DFT results

Q: What does optB88-vdW give for orthorhombic TaCuRb₂Se₄(010) [Fddd] (t_film = 13.8 Å)?
A: The electron affinity is 3.01 eV.

Task: estimate the HSE06 result for tetragonal Zn₂Pt₂La(100) [I4/mmm] (t_film = 4.0 Å) (remark: doubtful).
Answer: density of states within about 0.2 eV of the Fermi level 0.294 states/eV per atom

Task: estimate the PBEsol result for Pt at the Pd position (Pt_{Pd}) (site 1 of 7) in orthorhombic Pd₁₃Mo₃ [Amm2] (1/26 substitution).
Answer: density of states within about 0.4 eV of the Fermi level 0.910 states/eV per atom

Task: estimate the PET-OMat-S (machine-learned potential) result for monoclinic Zn₂HgS₃ [P2₁] (remark: without LO-TO splitting).
Answer: highest zone-center phonon frequency 311 cm⁻¹

Q: What does HSE06 give for rhombohedral Ga₅N₂PAs₂(11-20) [R3m] (t_film = 5.5 Å) (remark: doubtful: the cell's symmetry or starting geometry may have kept it from a lower structure)?
A: The ionization potential is 5.53 eV.

Q: What does r2SCAN give for MgAl2O4 spinel [Fd-3m]?
A: The shear modulus (Hill average) is 108.8 GPa, the Young's modulus (Hill average) is 277.2 GPa, the elastic constant C11 is 289.2 GPa, the elastic constant C12 is 161.7 GPa, the elastic constant C44 is 155.7 GPa and the Poisson's ratio (Hill average) is 0.274.
Experiment gives it a shear modulus of 107 GPa (cubic, 293 K, polycrystal average from single-crystal data), a Young's modulus of 240 GPa (spinel, ceramic, sintered, about 5% porosity), a C11 of 279 GPa (cubic, single crystal), a C12 of 155.4 GPa (spinel, single crystal, 298 K, adiabatic, synthetic crystal, ultrasonic pulse-echo-overlap), a C44 of 154.68 GPa (spinel, single crystal, 298 K, adiabatic, synthetic crystal, ultrasonic pulse-superposition) and a Poisson's ratio of 0.26 (spinel, polycrystal).

Q: What does PBEsol give for Si at the P position (Si_{P}) (site 1 of 4) in orthorhombic AlGa₅P₆ [Pmm2] (1/12 substitution)?
A: The substitution energy is 2.13 eV.

Q: What does PBEsol give for orthorhombic TcUC₂(001) [Pnma] (t_film = 11.0 Å)?
A: The work function is 4.69 eV.

Task: estimate the HSE06 result for Zn at the Ca position (Zn_{Ca}) in rhombohedral Ca₃LiSbO₆ [R-3c] (1/12 substitution) (remark: doubtful: it includes the strain energy of another functional's geometry).
Answer: substitution energy 3.90 eV

Q: What does r2SCAN+D3(BJ) give for trigonal Ta₂CSeTe [P3m1]?
A: The formation energy is -0.75 eV per atom.

Task: estimate the HSE06 result for Ba substituting for La (14-fold site) in La5AgPb3 [P63/mcm] (1 in 20).
Answer: density of states within about 0.4 eV of the Fermi level 0.701 states/eV per atom

Q: What does MACE-MPA-0 (machine-learned potential) give for the (110) surface of Sc2RuBi [P4/mmm] (6.9 Å film)?
A: The surface energy is 1.02 J/m².

Task: estimate the LDA+U result for a neutral Mn interstitial in KMnCl3 [P21/m] (30-atom cell) (remark: not the ground state).
Answer: net spin moment of the cell 33 μB and largest spin moment on one atom 4.718 μB

Q: What does LDA give for tetragonal Pd₂PtBa₄ [I-42d]?
A: The density of states within about 0.4 eV of the Fermi level is 0.512 states/eV per atom.

Task: estimate the HSEsol result for Mo substituting for Fe in NbFe2 [Fd-3m] (1 in 16).
Answer: density of states within about 0.4 eV of the Fermi level 0.609 states/eV per atom, spin polarisation near the Fermi level 40.86 %, net spin moment of the cell 37.05 μB and largest spin moment on one atom 2.880 μB

Q: What does HSE06+D3(BJ) give for AsSeCl [P3m1]?
A: The hole mass (harmonic mean over directions) is 0.828 m_e, the shear modulus (Hill average) is 21.38 GPa, the Young's modulus (Hill average) is 53.21 GPa, the elastic constant C11 is 98.63 GPa, the elastic constant C12 is 26.53 GPa and the elastic constant C13 is 14.12 GPa.